- zinc-blende GaP in F-43m, Pt on Ga's site, charge +1, spin 1, about Cs symmetry, nucleus: P with 4 Ga at 2.36 Å, 5.95 Å from the atom with the most spin, mean of 2 alike: r2SCAN on HSE06 geometries (remark: the ground state is unsure; the isotropic part lacks core polarization) isotropic ³¹P hyperfine coupling a 27.1 MHz, axial ³¹P hyperfine coupling b (A∥ = a + 2b) 5.21 MHz
- gas-phase abstraction Co(EtCp)2 + OH → Co(cyclo[C(CHCH3)CHCHCHCH])(EtCp) + H2O: r2SCAN-D4//ωB97X-D3(BJ) (remark: the same calculation in ωB97M-V missed its lab check on transition metals' reaction enthalpies) reaction enthalpy at 298 K -128.3 kJ/mol
- otherwise clean Si(001)-2×1, with its top layer of Ge, reaction SiHCl* → SiCl* + H* (decomposition of an adsorbed fragment; the group's H moves to a surface Ge atom that is bonded to its site) bridging neighbouring atoms of two dimers in one row (Ge and Ge), 2.36 nm² cell: HSE06-D3(BJ)//r2SCAN+rVV10 (remark: not checked against measurements; the reference surface relaxed to a lower form) reaction energy 0.21 eV, reaction energy (to the product, at the best site found) -0.20 eV
- hexagonal La$_{2}$O$_{3}$ in P$\bar{3}$m1, $\mathrm{Cr_{La}}$, charge -1, spin 2, about C1 symmetry, nucleus: La with 7 O at 2.34 to 2.80 Å, 4.03 Å from the atom with the most spin: r2SCAN on HSE06 geometries (remark: hardly checked against measurements for such a metal; the isotropic part lacks core polarization) isotropic ¹³⁹La hyperfine coupling a 1.95 MHz, axial ¹³⁹La hyperfine coupling b (A∥ = a + 2b) 0.26 MHz